DFT results

formula & symmetry & system & method & result \\
\hline
Ta$_2$Zn$_2$O$_7$ & C2/c & n-type carriers & HSE06 + spin-orbit coupling & peak τ-scaled power factor σS²/τ at 300 K 6.0 ×10¹⁰ W/(m K² s); peak τ-scaled power factor σS²/τ at 600 K 11 ×10¹⁰ W/(m K² s); peak τ-scaled power factor σS²/τ at 900 K 12 ×10¹⁰ W/(m K² s) \\
Ca$_5$As$_3$F & I4/mcm & n-type carriers & r²SCAN + spin-orbit coupling & maximum PF/τ at 300 K with a Seebeck coefficient of at least 100 μV/K in magnitude 11 ×10¹⁰ W/(m K² s) \\
Ca$_2$OTe & P4/nmm & hole transport & HSE06 + spin-orbit coupling & peak τ-scaled power factor σS²/τ at 300 K 8.3 ×10¹⁰ W/(m K² s); peak τ-scaled power factor σS²/τ at 600 K 17 ×10¹⁰ W/(m K² s); peak τ-scaled power factor σS²/τ at 900 K 27 ×10¹⁰ W/(m K² s) \\
Ba2SrMoO6 & I4/m & electrons & HSE06 + spin-orbit coupling & peak τ-scaled power factor σS²/τ at 300 K 11 ×10¹⁰ W/(m K² s); peak τ-scaled power factor σS²/τ at 600 K 32 ×10¹⁰ W/(m K² s); peak τ-scaled power factor σS²/τ at 900 K 47 ×10¹⁰ W/(m K² s) \\